First-principles data

- C10H13ClN3O3P (P-1, No. 2): r²SCAN+rVV10 formation energy -0.34 eV/atom
- Cs2LiInAs2 (Ibam, No. 72): r²SCAN+rVV10 formation energy -0.72 eV/atom
- VNi3Pt4 (I4/mmm, No. 139): r2SCAN formation energy -0.30 eV/atom
- nickel titanium (P-3, No. 147): r2SCAN formation energy -0.37 eV/atom [experiment: TiNi (CsCl type, Pm-3m): formation enthalpy = -15.9 kcal/mol (298 K)]
- ScPdZn4 (F-43m): r2SCAN formation energy -0.41 eV/atom
- Ca3UP4 (P2/c): r2SCAN formation energy -1.29 eV/atom
- K2LiCrBr6 (P-3m1, No. 164): r²SCAN+U+rVV10 formation energy -1.54 eV/atom
- Nb2Si (P-62m, No. 189): r2SCAN formation energy -0.55 eV/atom
- CaEu(OH)2Cl2 (P3m1, No. 156): r2SCAN formation energy -2.31 eV/atom
- Hf3V2Ga3 (P63/mcm): r2SCAN formation energy -0.49 eV/atom
- FrCr(SeO4)2 (R-3, No. 148): r²SCAN+U formation energy -1.37 eV/atom
- Rh5Pt3 (P4/mmm, No. 123): r2SCAN formation energy -0.02 eV/atom